DFT results

Q: What does r2SCAN with HSE06 band edges give for H at an interstitial site (H$_{\mathrm{i}}$) in AlBeLa$_3$S$_7$ (P6$_3$) (in the growth that favours it most)?
A: The formation energy (E$_F$ = E$_g$/2) is 1.34 eV.

Task: estimate the r2SCAN with HSE06 band edges result for a Fe dopant on a Zr site (Fe$_{\mathrm{Zr}}$) in Zr$_2$N$_2$Se (P6$_3$/mmc) (in the growth that favours it most) (remark: further charges may be stable).
Answer: formation energy (E$_F$ = E$_g$/2) 2.60 eV

Q: What does r2SCAN with HSE06 band edges give for H at an interstitial site (H$_{\mathrm{i}}$) in PrLiO$_2$ (P2$_1$/c) (in the growth that favours it most)?
A: The formation energy (E$_F$ = E$_g$/2) is 0.86 eV.

Task: estimate the r2SCAN+rVV10 with HSE06 band edges result for a H-site vacancy (V$_{\mathrm{H}}$) in C$_6$H$_{12}$O$_2$ (P-1) (site 2i at 0.13 0.22 0.2, in equilibrium with the phases into which the crystal would decompose).
Answer: formation energy (E$_F$ = E$_g$/2) 1.70 eV

Task: estimate the r2SCAN+rVV10 with HSE06 band edges result for a S dopant on an As site (S$_{\mathrm{As}}$) in Ba$_3$Si$_2$As$_4$ (C2/c) (site 8f at 0.24 0.43 0.25, in the growth that favours it most).
Answer: formation energy (E$_F$ = E$_g$/2) 0.55 eV

Task: estimate the r2SCAN+rVV10 with HSE06 band edges result for Pb vacancy in Pb2Te3 (C2/c) (in the growth that favours it most) (remark: further charges may be stable).
Answer: formation energy (E$_F$ = E$_g$/2) -0.15 eV

Q: What does r2SCAN with HSE06 band edges give for a Mo dopant on a Ga site (Mo$_{\mathrm{Ga}}$) in wurtzite gallium mononitride (in the growth that favours it most) (remark: further charges may be stable)?
A: The formation energy (E$_F$ = E$_g$/2) is 1.76 eV.

Q: What does r2SCAN with HSE06 band edges give for a Ca-site vacancy (V$_{\mathrm{Ca}}$) in CuCaAs (P6$_3$/mmc) (in the growth that favours it most)?
A: The formation energy (E$_F$ = E$_g$/2) is -0.19 eV.

Task: estimate the r2SCAN+rVV10 with HSE06 band edges result for H at an interstitial site (H$_{\mathrm{i}}$) in In$_4$As$_3$P (Pmm2) (in the growth that favours it most).
Answer: formation energy (E$_F$ = E$_g$/2) 1.39 eV

Q: What does r2SCAN+rVV10 with HSE06 band edges give for a Tb dopant on a Sr site (Tb$_{\mathrm{Sr}}$) in Sr$_5$SeS$_4$ (C2/m) (site 4i at 0.4 0 0.6, in the growth that favours it most) (remark: further charges may be stable)?
A: The formation energy (E$_F$ = E$_g$/2) is -0.90 eV.

Q: What does r2SCAN with HSE06 band edges give for antisite Zn on the Sr sublattice (Zn$_{\mathrm{Sr}}$) in ZnSr$_2$N$_2$ (I4/mmm) (in the growth that favours it most)?
A: The formation energy (E$_F$ = E$_g$/2) is 2.39 eV.

Q: What does r2SCAN with HSE06 band edges give for a N-site vacancy (V$_{\mathrm{N}}$) in Sr$_3$BN$_3$ (P4/mmm) (site 1c at 0.5 0.5 0, in the growth that favours it most) (remark: further charges may be stable)?
A: The formation energy (E$_F$ = E$_g$/2) is 0.07 eV.

Q: What does r2SCAN with HSE06 band edges give for a Mg dopant on an Al site (Mg$_{\mathrm{Al}}$) in AlCuSeS (I2$_1$2$_1$2$_1$) (in the growth that favours it most)?
A: The formation energy (E$_F$ = E$_g$/2) is 0.02 eV.

Q: What does r2SCAN with HSE06 band edges give for antisite S on the Se sublattice (S$_{\mathrm{Se}}$) in Mg$_3$SeS$_2$ (Immm) (in the growth that favours it most)?
A: The formation energy (E$_F$ = E$_g$/2) is -0.02 eV.

Task: estimate the r2SCAN with HSE06 band edges result for a S dopant on an O site (S$_{\mathrm{O}}$) in Y$_6$SeO$_{12}$ (R-3) (site 18f at 0.04 0.18 0.89, in equilibrium with the phases into which the crystal would decompose) (remark: further charges may be stable).
Answer: formation energy (E$_F$ = E$_g$/2) 7.97 eV

Q: What does r2SCAN with HSE06 band edges give for V on Zn's site in BiZn2VO6 (P-1) (site 2i at 0.28 0.39 0.67, in the growth that favours it most)?
A: The formation energy (E$_F$ = E$_g$/2) is 0.05 eV.